r²SCAN+rVV10 gives HfIr$_2$In (Fm$\bar{3}$m) a density of states within about 0.2 eV of the Fermi energy of 0.910 states/eV per atom and an average band velocity magnitude at E$_F$ of 3.312 10⁵ m/s.
r2SCAN gives NbCo3S4 (P-43m) (remark: not the ground state) a density of states within about 0.2 eV of the Fermi energy of 0.371 states/eV per atom, a spin polarization near the Fermi level of -100 % and a maximum site-projected spin moment of 2.011 Bohr magnetons.